Computed values

Q: What does r2SCAN with half a core hole give for an O atom (neighbours Ga at 1.90 Å (which has 4 O), Ga at 1.93 Å (5 O), Ga at 1.93 Å (4 O)) in amorphous Ga2O3 (defect-free, quenched sample 2, 1 eV broadening, energy scale calibrated to ZnO's measured peak) (remark: such values missed their lab check; a learned potential made the glass)?
A: The X-ray absorption onset E_onset at the O K edge (0.25 Mb criterion) is 532.87 eV, the center of gravity of the O K-edge absorption from 528 to 548 eV is 538.86 eV, the X-ray absorption peak energy Ep (O K edge, 1st of 4 peaks) is 534.6 eV, the position of the 2nd of 4 oxygen K-edge absorption peaks is 536.8 eV, the energy position of peak 3 of 4 in the O K-edge absorption spectrum is 539.3 eV and the O K-edge XANES peak energy (peak 4 of 4) is 546.1 eV.

Q: What does r2SCAN with a full core hole give for an O atom (neighbours Ga at 1.83 Å (which has 5 O), In at 2.11 Å (5 O), In at 2.20 Å (6 O)) in amorphous InGaZnO4 generated with a cooling rate of 3 K/ps (defect-free quenched configuration #1, spectral broadening 1 eV, measured ZnO peak used as the energy calibration standard) (remark: such values missed their lab check; a learned potential made the glass)?
A: The X-ray absorption onset E_onset at the O K edge (0.25 Mb criterion) is 531.81 eV, the center of gravity of the O K-edge absorption from 528 to 548 eV is 538.18 eV, the X-ray absorption peak energy Ep (O K edge, 1st of 2 peaks) is 533.5 eV and the position of the 2nd of 2 oxygen K-edge absorption peaks is 537.5 eV.

Task: estimate the LAK with a full core hole on r2SCAN geometries result for an O atom (neighbours Ga at 1.90 Å (which has 3 O), In at 2.07 Å (5 O), In at 2.33 Å (6 O), In at 2.40 Å (5 O); 2.42 Å from the defect) at an O vacancy (charge 0; the missing O was bonded to 2 In and 1 Ga; nearest metals Ga at 1.6 Å, In at 1.8 Å, In at 1.9 Å, In at 3.1 Å and Ga at 3.3 Å) in amorphous indium gallium zinc oxide with an atomic ratio of In:Ga:Zn = 4:2:3 (1 eV smearing, energy calibration from the experimental ZnO peak position) (remark: such values missed their lab check; a learned potential made the glass).
Answer: X-ray absorption onset E_onset at the O K edge (0.25 Mb criterion) 531.59 eV, center of gravity of the O K-edge absorption from 528 to 548 eV 538.27 eV, X-ray absorption peak energy Ep (O K edge, 1st of 3 peaks) 533.1 eV, position of the 2nd of 3 oxygen K-edge absorption peaks 536.5 eV and energy position of peak 3 of 3 in the O K-edge absorption spectrum 544.3 eV

Task: estimate the LAK with a full core hole on r2SCAN geometries result for an O atom (neighbours Zn at 1.91 Å (which has 3 O), Zn at 1.96 Å (5 O), In at 2.08 Å (4 O); 2.77 Å from the defect) at an O vacancy (charge 0; the missing O was bonded to 1 In, 1 Ga and 2 Zn; nearest metals Ga at 1.7 Å, Zn at 1.7 Å, Zn at 1.9 Å, In at 2.8 Å and Ga at 3.5 Å) in amorphous indium gallium zinc oxide with an atomic ratio of In:Ga:Zn = 1:3:6 (1 eV smearing, energy calibration from the experimental ZnO peak position) (remark: such values missed their lab check; a learned potential made the glass).
Answer: X-ray absorption onset E_onset at the O K edge (0.25 Mb criterion) 531.09 eV, center of gravity of the O K-edge absorption from 528 to 548 eV 538.38 eV, X-ray absorption peak energy Ep (O K edge, 1st of 3 peaks) 534.8 eV, position of the 2nd of 3 oxygen K-edge absorption peaks 541.5 eV and energy position of peak 3 of 3 in the O K-edge absorption spectrum 545.7 eV

Task: estimate the r2SCAN with a full core hole result for a random O atom in amorphous In-Ga mixed oxide with a molar In-to-Ga ratio of 1:1 (no defects) (remark: such values missed their lab check; a learned potential made the glass).
Answer: mean O K-edge NEXAFS onset of the 3 sites having 3 In as bonded neighbours (threshold of 0.25 Mb, spectra broadened by 1 eV and calibrated to the experimental peak of ZnO) 531.21 eV, mean O K-edge leading-edge position at 0.25 Mb for the 5 sites with 3 In and 1 Ga in the first coordination shell (1 eV broadening, calibrated to the experimental ZnO peak position) 532.08 eV, mean O K-edge leading-edge position at 0.25 Mb for the 8 sites with 1 In and 2 Ga in the first coordination shell (1 eV broadening, calibrated to the experimental ZnO peak position) 532.36 eV, site-averaged O K-edge XANES centroid (32 sites, range 528–548 eV, broadening 1 eV, aligned to the experimental ZnO peak) 538.53 eV, O K-edge XANES centroid energy (min. of 32 sites, range 528–548 eV, broadening 1 eV, calibrated to the expt. ZnO peak) 537.82 eV and O K-edge XANES centroid energy (max. of 32 sites, range 528–548 eV, broadening 1 eV, calibrated to the expt. ZnO peak) 538.97 eV

Q: What does r2SCAN with a full core hole give for an O atom (neighbours Zn at 1.91 Å (which has 4 O), Zn at 2.00 Å (4 O), Zn at 2.03 Å (5 O), In at 2.12 Å (5 O)) in amorphous indium gallium zinc oxide with an atomic ratio of In:Ga:Zn = 5:1:3 (defect-free quenched configuration #1, spectral broadening 1 eV, measured ZnO peak used as the energy calibration standard) (remark: such values missed their lab check; a learned potential made the glass)?
A: The X-ray absorption onset E_onset at the O K edge (0.25 Mb criterion) is 532.13 eV, the center of gravity of the O K-edge absorption from 528 to 548 eV is 538.61 eV, the X-ray absorption peak energy Ep (O K edge, 1st of 2 peaks) is 534.8 eV and the position of the 2nd of 2 oxygen K-edge absorption peaks is 544.5 eV.

Task: estimate the LAK with a full core hole on r2SCAN geometries result for an O atom (neighbours Zn at 1.91 Å (which has 4 O), Zn at 2.08 Å (4 O), In at 2.09 Å (5 O), In at 2.22 Å (5 O)) in amorphous In-Ga-Zn oxide (In:Ga:Zn = 2:1:2) (defect-free, quenched sample 3, 1 eV broadening, energy scale calibrated to ZnO's measured peak) (remark: such values missed their lab check; a learned potential made the glass).
Answer: X-ray absorption onset E_onset at the O K edge (0.25 Mb criterion) 531.75 eV, center of gravity of the O K-edge absorption from 528 to 548 eV 538.71 eV, X-ray absorption peak energy Ep (O K edge, 1st of 3 peaks) 534.2 eV, position of the 2nd of 3 oxygen K-edge absorption peaks 537.5 eV and energy position of peak 3 of 3 in the O K-edge absorption spectrum 542.6 eV

Task: estimate the r2SCAN with half a core hole result for an O atom (neighbours In at 2.08 Å (which has 6 O), In at 2.17 Å (5 O), In at 2.18 Å (4 O); 2.82 Å from the defect) at an O vacancy (charge 0; the missing O was bonded to 3 In; nearest metals In at 1.9 Å, In at 1.9 Å, In at 2.0 Å, Ga at 3.5 Å and In at 3.8 Å) in amorphous In-Ga-Zn oxide (In:Ga:Zn = 3:1:1) (1 eV broadening, energy scale calibrated to ZnO's measured peak) (remark: such values missed their lab check; a learned potential made the glass).
Answer: X-ray absorption onset E_onset at the O K edge (0.25 Mb criterion) 529.86 eV, center of gravity of the O K-edge absorption from 528 to 548 eV 538.19 eV, X-ray absorption peak energy Ep (O K edge, 1st of 4 peaks) 532.6 eV, position of the 2nd of 4 oxygen K-edge absorption peaks 535.0 eV, energy position of peak 3 of 4 in the O K-edge absorption spectrum 538.5 eV and O K-edge XANES peak energy (peak 4 of 4) 541.9 eV

Q: What does r2SCAN with half a core hole give for an O atom (neighbours Ga at 1.86 Å (which has 4 O), Zn at 2.12 Å (4 O), In at 2.16 Å (5 O), Zn at 2.18 Å (4 O); 2.54 Å from the defect) at an O vacancy (charge +2; the missing O was bonded to 1 In, 1 Ga and 2 Zn; nearest metals In at 2.3 Å, Zn at 2.4 Å, Zn at 2.5 Å, Ga at 3.1 Å and Zn at 3.2 Å) in amorphous indium gallium zinc oxide with an atomic ratio of In:Ga:Zn = 4:1:1 (1 eV smearing, energy calibration from the experimental ZnO peak position) (remark: such values missed their lab check; a learned potential made the glass; includes a lasting rearrangement of the glass)?
A: The X-ray absorption onset E_onset at the O K edge (0.25 Mb criterion) is 531.82 eV, the center of gravity of the O K-edge absorption from 528 to 548 eV is 538.53 eV and the E_peak of the O K-edge absorption (single peak) is 536.0 eV.

Task: estimate the LAK with a full core hole on r2SCAN geometries result for an O atom (neighbours Ga at 1.89 Å (which has 4 O), In at 2.11 Å (6 O), Zn at 2.14 Å (4 O), In at 2.25 Å (6 O); 3.95 Å from the defect) at an O vacancy (charge +2; the missing O was bonded to 2 In, 1 Ga and 1 Zn; nearest metals Zn at 2.2 Å, Ga at 2.4 Å, In at 2.4 Å, In at 2.6 Å and Zn at 3.5 Å) in amorphous indium gallium zinc oxide with an atomic ratio of In:Ga:Zn = 2:1:1 (1 eV smearing, energy calibration from the experimental ZnO peak position) (remark: such values missed their lab check; a learned potential made the glass).
Answer: X-ray absorption onset E_onset at the O K edge (0.25 Mb criterion) 532.05 eV, center of gravity of the O K-edge absorption from 528 to 548 eV 538.39 eV, X-ray absorption peak energy Ep (O K edge, 1st of 4 peaks) 533.9 eV, position of the 2nd of 4 oxygen K-edge absorption peaks 535.5 eV, energy position of peak 3 of 4 in the O K-edge absorption spectrum 537.8 eV and O K-edge XANES peak energy (peak 4 of 4) 542.3 eV

Task: estimate the LAK with a full core hole on r2SCAN geometries result for an O atom (neighbours Ga at 1.93 Å (which has 4 O), Ga at 2.09 Å (6 O), In at 2.14 Å (6 O), In at 2.33 Å (6 O)) in amorphous In-Ga-Zn oxide (In:Ga:Zn = 1:2:1) (defect-free, quenched sample 3, 1 eV broadening, energy scale calibrated to ZnO's measured peak) (remark: such values missed their lab check; a learned potential made the glass).
Answer: X-ray absorption onset E_onset at the O K edge (0.25 Mb criterion) 532.22 eV, center of gravity of the O K-edge absorption from 528 to 548 eV 538.47 eV, X-ray absorption peak energy Ep (O K edge, 1st of 2 peaks) 534.3 eV and position of the 2nd of 2 oxygen K-edge absorption peaks 539.8 eV

Q: What does r2SCAN with half a core hole give for an O atom (of a hydroxyl; neighbours Zn at 1.99 Å (which has 4 O), Zn at 2.01 Å (4 O), Zn at 2.02 Å (4 O); H at 0.995 Å; 1.0 Å from the defect) at interstitial H (charge +1; as a hydroxyl; nearest metals Zn at 2.5 Å, Zn at 2.5 Å, Zn at 2.5 Å, Zn at 2.6 Å and Zn at 2.7 Å) in amorphous In-Zn mixed oxide with a molar In-to-Zn ratio of 1:3 (1 eV smearing, energy calibration from the experimental ZnO peak position) (remark: such values missed their lab check; a learned potential made the glass)?
A: The X-ray absorption onset E_onset at the O K edge (0.25 Mb criterion) is 534.03 eV, the center of gravity of the O K-edge absorption from 528 to 548 eV is 540.26 eV, the X-ray absorption peak energy Ep (O K edge, 1st of 3 peaks) is 536.6 eV, the position of the 2nd of 3 oxygen K-edge absorption peaks is 539.9 eV and the energy position of peak 3 of 3 in the O K-edge absorption spectrum is 541.9 eV.

Task: estimate the r2SCAN with a full core hole result for an O atom (neighbours In at 2.04 Å (which has 5 O), In at 2.05 Å (5 O), In at 2.14 Å (5 O)) in In2O3 in the amorphous state (defect-free quenched configuration #2, spectral broadening 1 eV, measured ZnO peak used as the energy calibration standard) (remark: such values missed their lab check; a learned potential made the glass).
Answer: X-ray absorption onset E_onset at the O K edge (0.25 Mb criterion) 531.33 eV, center of gravity of the O K-edge absorption from 528 to 548 eV 538.16 eV, X-ray absorption peak energy Ep (O K edge, 1st of 3 peaks) 533.0 eV, position of the 2nd of 3 oxygen K-edge absorption peaks 536.5 eV and energy position of peak 3 of 3 in the O K-edge absorption spectrum 539.7 eV